Calculated properties

According to DFT-r2SCAN, the neutral Li interstitial (Liᵢ) in Rb₂ZnGe (space group No. 63) (32-site supercell, all Δμ = 0 relative to the elemental phases) has a formation enthalpy of 1.1 eV. According to r2SCAN+D3(BJ), a neutral O vacancy (site 3 of 3) in KTaO3 (space group Cmmm) (30-atom cell, from the pure elements) has a formation enthalpy of 6.8 eV. At the r2SCAN+SOC level, the neutral H interstitial (Hᵢ) in Sr₂AgBi (space group No. 225) (32-site supercell, all Δμ = 0 relative to the elemental phases) (remark: doubtful: it includes the strain energy of another functional's geometry) shows a formation enthalpy of 0.5 eV. According to DFT-PBEsol, a neutral vacant Ta site (VTa) in Ti₂TaNbC₃ (space group No. 160) (28-site supercell, all Δμ = 0 relative to the elemental phases) has a formation enthalpy of 6.4 eV. According to GAM, a neutral O interstitial (Oᵢ) in AlZrTaO₆ (space group No. 102) (36-site supercell, all Δμ = 0 relative to the elemental phases) (remark: doubtful: it includes the strain energy of another functional's geometry) has a formation enthalpy of 1.9 eV. At the MACE-MPA-0 (machine-learned potential) level, a neutral vacant S site (VS) (site 3 of 3) in Sc₈P₃S₄ (space group No. 12) (30-site supercell, all Δμ = 0 relative to the elemental phases) shows a formation enthalpy of 4.2 eV. At the rev-vdW-DF2 level, a neutral Sn vacancy (site 4 of 4) in Sn8GeSi7 (space group P-4) (32-atom cell, from the pure elements) (remark: doubtful: it includes the strain energy of another functional's geometry) shows a formation enthalpy of 0.9 eV. According to DFT-r2SCAN, the neutral H interstitial (Hᵢ) in W₃B (space group No. 63) (in the boron-rich limit, using a cell of 24 atoms) has a formation enthalpy of 0.1 eV. According to DFT-r2SCAN, a neutral vacant Ir site (Va_{Ir}) in VIrCoGa (space group No. 216) (32-site supercell, all Δμ = 0 relative to the elemental phases) has a formation enthalpy of 3.0 eV. At the r2SCAN+D3(BJ) level, a neutral vacant K site (VK) in K₄AgAuP₂ (space group No. 12) (32-site supercell, all Δμ = 0 relative to the elemental phases) (remark: doubtful: it includes the strain energy of another functional's geometry) shows a formation enthalpy of 1.7 eV. At the DFT-r2SCAN level, a neutral vacant U site (VU) in UPd₂Al₃ (space group No. 191) (36-site supercell, all Δμ = 0 relative to the elemental phases) (remark: not the ground state; doubtful: it includes the strain energy of another functional's geometry) shows a formation enthalpy of 3.6 eV. According to SOGGA, a neutral V-on-Zr antisite (site 2 of 2) in Hf3Zr4VN8 (space group R-3m) (32-atom cell, from the pure elements) (remark: doubtful: it includes the strain energy of another functional's geometry) has a formation enthalpy of 2.3 eV. At the LAK level, the neutral N interstitial (Nᵢ) in SrMg₈Zn₄ (space group No. 139) (52-site supercell, all Δμ = 0 relative to the elemental phases) (remark: doubtful: it includes the strain energy of another functional's geometry) shows a formation enthalpy of -1.4 eV. At the PET-MAD-S 1.6 (machine-learned potential) level, a neutral vacant Mg site (VMg) in MgHf₂C (space group No. 194) (32-site supercell, all Δμ = 0 relative to the elemental phases) shows a formation enthalpy of 2.0 eV. According to PET-OMat-S (machine-learned potential), a neutral vacant Fe site (VFe) (site 1 of 2) in Fe₃Al₅ (space group No. 123) (in the aluminum-rich limit, using a cell of 32 atoms) has a formation enthalpy of 0.7 eV. At the r2SCAN+D3(BJ)-ATM level, a neutral vacant Sb site (VSb) in antimony phosphide (SbP) (space group No. 160) (in the antimony-rich limit, using a cell of 32 atoms) (remark: doubtful) shows a formation enthalpy of 1.8 eV. At the DFT-PBEsol level, a neutral vacant Si site (VSi) in Cu₂MnSiS₄ (space group No. 121) (32-site supercell, all Δμ = 0 relative to the elemental phases) shows a formation enthalpy of 2.9 eV. According to DFT-PBEsol, a neutral vacant Pt site (VPt) (site 3 of 4) in Nb₂Pt₉Al (space group No. 123) (24-site supercell, all Δμ = 0 relative to the elemental phases) has a formation enthalpy of 2.2 eV. According to DFT-r2SCAN, the neutral H interstitial (Hᵢ) in RbTlC₂O₆ (space group No. 148) (30-site supercell, all Δμ = 0 relative to the elemental phases) has a formation enthalpy of 0.1 eV. According to optPBE-vdW, a neutral vacant B site (VB) (site 3 of 3) in Ga₂AlB₃As₆ (space group No. 8) (48-site supercell, all Δμ = 0 relative to the elemental phases) (remark: doubtful: it includes the strain energy of another functional's geometry) has a formation enthalpy of 1.2 eV. At the DFT-r2SCAN level, a neutral C-on-N antisite defect (CN) in ordered Hf₁.₅Zr₁.₅C₂N (space group No. 164) (36-site supercell, all Δμ = 0 relative to the elemental phases) shows a formation enthalpy of 1.8 eV. According to DFT-r2SCAN, a neutral vacant Y site (VY) (site 1 of 2) in SrY₄Se₅ (space group No. 166) (30-site supercell, all Δμ = 0 relative to the elemental phases) has a formation enthalpy of 0.6 eV. At the DFT-r2SCAN level, the neutral O interstitial (Oᵢ) in MgTiPd₁₄ (space group No. 123) (32-site supercell, all Δμ = 0 relative to the elemental phases) shows a formation enthalpy of -0.8 eV. According to PET-OMat-S (machine-learned potential), a neutral vacant Br site (VBr) in CoTeBr (space group No. 8) (36-site supercell, all Δμ = 0 relative to the elemental phases) (remark: doubtful: it includes the strain energy of another functional's geometry) has a formation enthalpy of 2.0 eV. At the DFT-r2SCAN level, a neutral O interstitial (Oᵢ) in Ba₃Sc₂ZrO₉ (space group No. 164) (30-site supercell, all Δμ = 0 relative to the elemental phases) shows a formation enthalpy of 0.8 eV. At the DFT-HSE06 level, a neutral vacant Nb site (VNb) in ScNb₂Si₂ (space group No. 127) (30-site supercell, all Δμ = 0 relative to the elemental phases) (remark: doubtful: it includes the strain energy of another functional's geometry) shows a formation enthalpy of 4.1 eV. According to SevenNet-l3i5 (machine-learned potential), the neutral C interstitial (Cᵢ) in Cu₃AsTe₄ (space group No. 121) (32-site supercell, all Δμ = 0 relative to the elemental phases) has a formation enthalpy of 3.0 eV. At the WC level, a neutral Sb-on-S antisite defect (SbS) (next to 2 Sb and 1 Y) in K₂YSbS₄ (space group No. 10) (32-site supercell, all Δμ = 0 relative to the elemental phases) (remark: doubtful: it includes the strain energy of another functional's geometry) shows a formation enthalpy of 3.1 eV. At the rVV10 level, a neutral S-on-Se antisite (site 3 of 3) in HgZn5S3Se3 (space group Pm) (24-atom cell, from the pure elements) (remark: doubtful: it includes the strain energy of another functional's geometry) shows a formation enthalpy of -0.5 eV. According to DFT-PBEsol, a neutral Cu vacancy in YCu6O8Cl (space group Fm-3m) (32-atom cell, from the pure elements) has a formation enthalpy of 2.7 eV. According to MACE-MPA-0 (machine-learned potential), a neutral Y-on-In antisite defect (YIn) (site 2 of 3) in YIn₆GaN₈ (space group No. 111) (32-site supercell, all Δμ = 0 relative to the elemental phases) has a formation enthalpy of -2.6 eV. At the r2SCAN+D3(BJ) level, a neutral vacant Sn site (VSn) in SnGe₂N₄ (space group No. 227) (28-site supercell, all Δμ = 0 relative to the elemental phases) shows a formation enthalpy of 8.1 eV.